Computed values

## ZrPt3Se5Te3 in P3m1, +1.5% shear strain between [11-20] and [1-100]
r²SCAN+rVV10 results
mean distance to the closest neighbouring atom: 2.630 angstrom
shortest Se nearest-neighbour distance: 2.530 angstrom
longest Se bond length in the first coordination shell: 2.570 angstrom

## Hg2Zn3Te5 in I-4m2, tetragonal, +3% biaxial strain in the (001) plane
DFT-r2SCAN results
volume per atom: 31.9 Å3/atom

## TaMnCo2 in P4/mmm, tetragonal, spins up-up-down
DFT-r2SCAN results
net magnetization: 0.21 μB per atom

## PbZn4Te5 in R-3m, rhombohedral, at 1 GPa
PET-OMat-S (machine-learned potential) results
volume per atom: 25.7 Å3/atom

## VMn2Ge in P4/mmm, tetragonal
PBEsol+SOC results
N(E) within ~0.2 eV of E_F: 0.723 states/eV per atom
maximum local spin moment: 0.669 μB
maximum magnitude of the site-projected orbital moment: 0.011 μB

## Ag2Al2S3Te in C2, monoclinic, +0.8% uniaxial strain along [001]
DFT-PBEsol results
m_e*: 0.19 m_e

## VRhTe in F-43m
DFT-r2SCAN results
elastic constant C12: 104.1 GPa
elastic constant C44: 30.24 GPa
maximum local spin moment: 2.144 μB
Poisson's ratio ν_H in the Hill approximation: 0.387
polycrystalline P-wave velocity: 4.524 km s⁻¹
transverse elastic wave velocity in the polycrystal: 1.939 km s⁻¹

## Ag3AuCd2O8 in P-1, triclinic, -2.4% biaxial strain in the (010) plane
DFT-HSE06 results
computed minimum direct band gap: 2.092 eV

## LaHgSbS in R-3m, rhombohedral, -1.2% biaxial strain in the (0001) plane
DFT-r2SCAN results
volume per atom: 28.7 Å3/atom

## Ba2AgAl in R3m, rhombohedral
DFT-PBEsol results
elastic constant C13: 7.95 GPa
elastic constant C33: 11.18 GPa
elastic constant C44: 3.59 GPa
Poisson's ratio ν_H in the Hill approximation: 0.293
polycrystalline P-wave velocity: 2.264 km s⁻¹
transverse elastic wave velocity in the polycrystal: 1.224 km s⁻¹

## VPt2Ge in I4/mmm, tetragonal
PBEsol+DMFT results
remark: not the ground state
largest local d moment surviving at long times in the paramagnet: 1.420 μB
largest instantaneous d-electron local moment: 2.233 μB

## V2WMn2 in R-3m, rhombohedral, on the lattice of V2WMo2
DFT-PBEsol results
remark: doubtful
net magnetization: 0.25 μB per atom